Simulation summary

Crystal & Case & Functional & Net spin on all the Ca atoms [electrons] & Net spin on all the Hf atoms [electrons] & Net spin on all the O atoms [electrons] & Net spin on all the Ta atoms [electrons] \\
\hline
monoclinic HfO$_2$ & complex formed by calcium at the hafnium position and tantalum at the hafnium position, charge state -2, total spin 1/2, approximate point group C1 & PBEsol on HSE06 geometries & 0.00 & 0.17 & 0.30 & 0.53 \\